crystal  symmetry  system  method  remark  result
4H-SiC  P63mc  Al on C's site, on the quasi-cubic site of C, net spin 1 μB at charge +4 and 2 μB at charge +3  DFT (r2SCAN)  it has rearranged away from the named sites; the spin is unsure; a lower electronic state was found; one vibration describes it poorly; one charge would lose its carrier to a band; such values missed their lab check  effective mode energy in charge state +4, one-dimensional +4/+3 configuration coordinate 32 meV; Huang–Rhys factor for lattice relaxation after the charge-state change +4 → +3, evaluated in charge state +3 30; effective mode energy in charge state +3, one-dimensional +4/+3 configuration coordinate 32 meV; FWHM at 0 K of the luminescence from electron capture by a centre of charge +4 0.26 eV
Pd_5/β-Si3N4(10-10), NH2 density 4.5 nm⁻², NH density 4.5 nm⁻²  -  lowest-energy non-flat-lying structure  r2SCAN+rVV10  -  shortest Pd-Pd internuclear distance in the cluster 2.50 Å; nearest-neighbour distance to surface N 2.12 Å; Σq_Bader over the cluster atoms -0.23 e; Hirshfeld net spin population N↑ − N↓ of the cluster 2.0 μ_B; E_adh, frozen free-cluster reference (positive = bound) 3.88 eV
elementary step N2H4* → NH2NH* + H* on C6H6-covered Mo(110) with 1.7 preadsorbed C6H6 per nm²  -  surface cell area 1.75 nm²  harmonic transition-state theory on RPBE//rev-vdW-DF2  any barrier to entering the layer is left out  log10(reaction probability per collision from the gas) at 300 °C, site blocking by the layer ignored -5.1
InN (P63mc) with Ge on 6.25% of the In sites (2.0×10²¹ cm⁻³)  -  periodic array of neutral dopants, at the undoped r2SCAN lattice, no spin-orbit coupling  HSE06 on r2SCAN geometries  not checked against measurements  rms electron–defect scattering matrix element of the dopant multiplied by supercell volume Ω, for q = 0.55 Å⁻¹ at 1.44 eV from the conduction band edge 60 eV Å³
initially bare Ag(111), after adsorbing 6.9 S per nm²  -  0.86 nm² cell  RPBE//r2SCAN+rVV10  a rebuilt layer, which a real surface needn't reach; r2SCAN+rVV10 missed its lab check on level shifts  work function 4.72 eV; change in surface work function compared with the surface before modification 0.46 eV
initially clean a-Al2O3 with substitutional S_O at an areal density of 0.9 nm⁻²  -  reaction O(surface) + 1/2 S2(g) → S(surface) + 1/2 O2(g), 1.11 nm² surface cell  RPBE//r2SCAN+rVV10  not checked against measurements; one patch of a glass that a learned potential made  average ΔE of reaction over the coverage range from zero to the present coverage 1.79 eV
gas-phase ligand exchange between Ta(N(CH3)2)5 and Si2H6 yielding TaH(N(CH3)2)4 and CH3N(CH3)SiH2SiH3  -  -  transition-state theory with Eckart tunneling on PBE0-D3(BJ)//ωB97X-D3(BJ)  not checked against measurements  log10 of the high-pressure-limit rate constant (cm³ molecule⁻¹ s⁻¹) at 100 °C -20.5; log10 of the high-pressure-limit rate constant (cm³ molecule⁻¹ s⁻¹) at 200 °C -19.5; log10 of the high-pressure-limit rate constant (cm³ molecule⁻¹ s⁻¹) at 300 °C -18.8; log10 of the high-pressure-limit rate constant (cm³ molecule⁻¹ s⁻¹) at 400 °C -18.3
zinc-blende GaP  F-43m  As on Ga's site, net spin 0 μB at charge +2 and 1 μB at charge +1  DD-r2SCAN  the same atoms are lower as another defect; such values missed their lab check  relaxation energy in charge state +2, from the equilibrium geometry of charge state +1 0.24 eV; Huang–Rhys factor for lattice relaxation after the charge-state change +1 → +2, evaluated in charge state +2 7.6; effective mode energy in charge state +2, one-dimensional +2/+1 configuration coordinate 30 meV; relaxation energy in charge state +1, from the equilibrium geometry of charge state +2 0.25 eV; Huang–Rhys factor for lattice relaxation after the charge-state change +2 → +1, evaluated in charge state +1 8.1; effective mode energy in charge state +1, one-dimensional +2/+1 configuration coordinate 30 meV